{"compound": "moganite (silica)", "system": "S substitutional on O, site 8f at 0.11 0.16 0.93, in the growth that favours it most", "method": "r2SCAN with HSE06 band edges", "remark": "further charges may be stable", "formation energy with Fermi level at valence band top (charge +1) [eV]": -0.84, "formation energy with Fermi level at valence band top (charge 0) [eV]": 0.90}
{"compound": "Ca₂MgO₃", "space_group": "P3̄m1, trigonal", "system": "Ca-on-Mg antisite, in the growth that favours it most", "method": "r2SCAN with HSE06 band edges", "formation energy with Fermi level at valence band top (charge 0) [eV]": 0.02}
{"compound": "BaHgSe2", "space_group": "Pmc21", "system": "Eu on Hg's site, site 2b at 0.5 0.14 0.51, in the growth that favours it most", "method": "r2SCAN+rVV10 with HSE06 band edges", "formation energy with Fermi level at valence band top (charge +1) [eV]": 0.28, "formation energy with Fermi level at valence band top (charge 0) [eV]": 0.89, "formation energy with Fermi level at valence band top (charge -1) [eV]": 2.62}
{"compound": "Ag₅SbS₄", "space_group": "Cmc2₁, orthorhombic", "system": "vacancy on the Ag sublattice, site 8b at 0.19 0.06 0.35, in the growth that favours it most", "method": "r2SCAN with HSE06 band edges", "formation energy with Fermi level at valence band top (charge 0) [eV]": 0.77, "formation energy with Fermi level at valence band top (charge -1) [eV]": 0.81}